Crystal  Space group  Case  Method  Work function [eV]
Rh2PtIn  I4/mmm, tetragonal  (100) surface, film thickness 6.0 Å  HISS  4.9
MnAuAg  I4mm, tetragonal  (110) surface, film thickness 11.8 Å  MS-PBEl  4.4
Ir4RhAl5  P4/mmm, tetragonal  (110) surface, film thickness 8.5 Å  r2SCAN meta-GGA  5.1
IrGe  Pnma, orthorhombic  (110) surface, film thickness 7.5 Å  HSE06 hybrid DFT  4.8